Formula  System  Method  Remark  Result
gaseous AsHMe2  name: dimethylarsine  ωB97X-D3(BJ)  -  Hirshfeld charge on the As atom 0.13 e; Hirshfeld charge on the lone H on the central As -0.03 e; Hirshfeld charge on each methyl ligand -0.05 e
bare W(110) surface  reaction Ru(EtCp)2 → Ru(EtCp)* + EtCp* (Ru(EtCp)2 = bis(ethylcyclopentadienyl)ruthenium) at a full inhibitor layer of 3-hexyne (bound by hexyne → C6H9* + ½ H2; 3.4 per nm²), in-plane cell area 1.48 nm²  rev-vdW-DF2//r2SCAN+rVV10  not checked against measurements; from a constrained structure, not a true saddle; its electronic state is in doubt  transition-state energy (relative to the separated reactants) 8.44 eV; activation barrier (from the adsorbed state) 9.11 eV; shift of the transition-state energy by the inhibitor (inhibited less uninhibited surface, each at its best site) 11.33 eV
Ag(110) substrate with a pseudomorphic Co coating  -  r2SCAN+rVV10  this method missed its lab check on wetting  binding energy per atom of the first monolayer against free atoms (positive if bound) 3.61 eV; energy per atom to bury the first monolayer under the substrate's top layer -0.15 eV
hexagonal La₂O₃  defect pair of a La vacancy and a substitutional Ge impurity at the La site, minimum-energy configuration at every charge state  r²SCAN  not checked against measurements  relaxation volume (charge -2, Fermi level at the valence band top) -2.2 Å³; relaxation volume (charge -2, Fermi level at the conduction band bottom) -2.7 Å³; slope of the formation energy with tensile biaxial strain in the (001) plane (charge -2, Fermi level at the valence band top) 107 meV/%; slope of the formation energy with tensile strain under uniaxial stress along [100] (charge -2, Fermi level at the valence band top, minimum over orientations) 6 meV/%; slope of the formation energy with tensile strain under uniaxial stress along [100] (charge -2, Fermi level at the valence band top, maximum over orientations) 28 meV/%